DFT (r2SCAN) predicts that D024 TiPd3 has a mean interband ε2 from 800 to 2500 nm of 30.